First-principles data

YCa4S5 (I4/mmm) by DFT (r2SCAN) => occupation n_4d per Y atom 2.1, occupation n_3p per S atom 5.3, occupied S 3p band center relative to the Fermi level -4.60 eV